formula; method; result
Fm-3m TiC(100) on Pmmn Cu3Sn(021); r2SCAN+rVV10; "ideal work of separation 1.92 J m-2; minimum interfacial distance 1.95 Å; ΔΦ (film relative to the substrate) 0.12 eV"
A15 Nb3Te(100)/bcc Ta(100) interface; r2SCAN+rVV10; "ideal work of separation 4.15 J m-2; minimum interfacial distance 2.54 Å; ΔΦ (film relative to the substrate) -0.14 eV"
X1-La2SiO5(10-1)/tetragonal TeO2(100) interface; r2SCAN+rVV10; "ideal work of separation 0.77 J m-2; minimum interfacial distance 2.13 Å; interface dipole Δ 0.09 eV"
skutterudite CoSb3(110)/cubic Si(110) interface; r2SCAN+rVV10; "ideal work of separation 1.89 J m-2; minimum interfacial distance 2.14 Å; interface dipole Δ -0.53 eV"